DFT results

Crystal	Space group	Method	Result	expt.
rhombohedral RePt₃	R3̄m	r²SCAN	calculated density 21.26 g cm⁻³; cohesive energy 6.23 eV per atom; N(E_F) 1.041 per eV per atom	-
orthorhombic ScHf₂Ir₂PtBiSb₂	Imm2	r²SCAN	calculated density 12.35 g cm⁻³; decomposition energy (negative if stable) 33 meV atom⁻¹; cohesive energy 5.91 eV per atom	-
tetragonal AgCd₂InS₄	I4̄	r²SCAN+rVV10	calculated density 4.85 g cm⁻³; decomposition energy (negative if stable) 8 meV atom⁻¹; cohesive energy 3.26 eV per atom	-
monoclinic MnV₅O₁₂	P2/c	r²SCAN+U	calculated density 4.63 g cm⁻³; decomposition energy (negative if stable) 14 meV atom⁻¹	-
monoclinic CaSn₃Ge₄Te₈	Cm	r²SCAN+rVV10	calculated density 6.04 g cm⁻³; cohesive energy 3.38 eV per atom	-
tetragonal ordered In₀.₈Ga₀.₂N	P4₂/mnm	r²SCAN+rVV10	calculated density 6.55 g cm⁻³; decomposition energy (negative if stable) 72 meV atom⁻¹; cohesive energy 3.95 eV per atom	-
monoclinic Ba₂PtIrO₆	C2/m	r²SCAN	calculated density 8.16 g cm⁻³; cohesive energy 5.12 eV per atom	-
trigonal Lu₄Cu₃ZnSn₄	P3m1	r²SCAN	calculated density 9.61 g cm⁻³; decomposition energy (negative if stable) 32 meV atom⁻¹; cohesive energy 4.19 eV per atom; N(E_F) 0.26 per eV per atom	-
cubic Sc₃MoN₄	Pm3̄m	r²SCAN	calculated density 5.43 g cm⁻³; decomposition energy (negative if stable) 39 meV atom⁻¹; cohesive energy 6.35 eV per atom	-
orthorhombic ZrTe₅	Cmcm	r²SCAN+D4	calculated density 5.87 g cm⁻³; decomposition energy (negative if stable) -25 meV atom⁻¹; N(E_F) 0.02 per eV per atom	density = 6.079 g/cm³ (298 K, pycnometry)
cubic Pb₄Ru₄O₁₃	F4̄3m	r²SCAN	calculated density 8.78 g cm⁻³; decomposition energy (negative if stable) -39 meV atom⁻¹; cohesive energy 4.76 eV per atom; N(E_F) 0.27 per eV per atom	-
monoclinic W₄B₃	C2/m	r²SCAN	calculated density 15.84 g cm⁻³; decomposition energy (negative if stable) 106 meV atom⁻¹; cohesive energy 7.43 eV per atom; N(E_F) 0.45 per eV per atom	-
orthorhombic YNiBeB	P2₁2₁2₁	r²SCAN	calculated density 5.53 g cm⁻³; decomposition energy (negative if stable) 147 meV atom⁻¹; cohesive energy 5.02 eV per atom; N(E_F) 0.12 per eV per atom	-
cubic Mg₄CuAg₃Sb₄	P4̄3m	r²SCANh	calculated density 6.10 g cm⁻³; decomposition energy (negative if stable) 11 meV atom⁻¹	-
tetragonal Zr₂Ga	I4/mcm	r²SCAN	calculated density 6.86 g cm⁻³; decomposition energy (negative if stable) -13 meV atom⁻¹; cohesive energy 5.26 eV per atom; N(E_F) 0.84 per eV per atom	-
triclinic Rb₂Ga₂O(AsO₄)₂	P1̄	r²SCAN	calculated density 4.00 g cm⁻³; cohesive energy 4.38 eV per atom	-
orthorhombic SrW₂O₆	Pbcn	r²SCAN+U	calculated density 7.75 g cm⁻³; decomposition energy (negative if stable) 64 meV atom⁻¹	-
monoclinic Be₂Ge₅N₈	P2₁/m	r²SCAN	calculated density 5.21 g cm⁻³; decomposition energy (negative if stable) 66 meV atom⁻¹; cohesive energy 4.77 eV per atom	-
monoclinic BeGa₂GeN₄	Pc	r²SCAN+rVV10	calculated density 5.65 g cm⁻³; decomposition energy (negative if stable) 10 meV atom⁻¹; cohesive energy 4.91 eV per atom	-
monoclinic NbS₂	C2/m	r²SCAN+rVV10	calculated density 4.46 g cm⁻³; decomposition energy (negative if stable) 38 meV atom⁻¹; cohesive energy 5.47 eV per atom; N(E_F) 0.41 per eV per atom	NbS2 (phase not stated): density = 4.6 g/cm³, cohesive energy = 5.68 eV per atom
orthorhombic SrNbO₃	-	r²SCAN	calculated density 5.80 g cm⁻³; decomposition energy (negative if stable) -1 meV atom⁻¹; cohesive energy 6.45 eV per atom; N(E_F) 0.26 per eV per atom	-
hexagonal Ba₃GaN₃	P6₃/m	r²SCAN	calculated density 5.43 g cm⁻³; decomposition energy (negative if stable) -10 meV atom⁻¹; cohesive energy 4.03 eV per atom	-
triclinic Li₃MnF₆	P1	r²SCAN+U	calculated density 3.18 g cm⁻³; decomposition energy (negative if stable) 17 meV atom⁻¹	-
tetragonal CaLaO₂	I4₁/amd	r²SCAN	calculated density 5.62 g cm⁻³; decomposition energy (negative if stable) 120 meV atom⁻¹; cohesive energy 5.95 eV per atom; N(E_F) 0.31 per eV per atom	-
AgCuO2	P63/mmc	r²SCAN+U	calculated density 7.21 g cm⁻³; decomposition energy (negative if stable) 25 meV atom⁻¹	-
monoclinic Sn₂As₅	C2/m	r²SCAN	calculated density 5.28 g cm⁻³; decomposition energy (negative if stable) 22 meV atom⁻¹; cohesive energy 3.01 eV per atom	-
rhombohedral In₂Te₃	R3̄m	HSE06+D3	calculated density 7.05 g cm⁻³; decomposition energy (negative if stable) 27 meV atom⁻¹	In2Te3 (sphalerite, F-43m): density = 5.8 g/cm³ (high-temperature form)
TmAgTe2	P-3m1	r²SCAN+rVV10	calculated density 7.99 g cm⁻³; decomposition energy (negative if stable) 5 meV atom⁻¹	TmAgTe2 (trigonal, CuScS2 type, P3m1): density = 7.93 g/cm³ (X-ray)
monoclinic TiV₂O₇	C2	r²SCAN+U	calculated density 3.62 g cm⁻³; decomposition energy (negative if stable) 53 meV atom⁻¹	-
monoclinic LaCu₂O₄	C2/m	r²SCAN+U	calculated density 5.91 g cm⁻³	-
Nb₂CAs MAX phase	P6₃/mmc	r²SCAN	calculated density 7.88 g cm⁻³; decomposition energy (negative if stable) -6 meV atom⁻¹; cohesive energy 6.59 eV per atom; N(E_F) 0.33 per eV per atom	density = 8.05 g/cm³
tetragonal LiBe₂AlS₄	I4̄	r²SCAN	calculated density 2.24 g cm⁻³; cohesive energy 4.37 eV per atom	-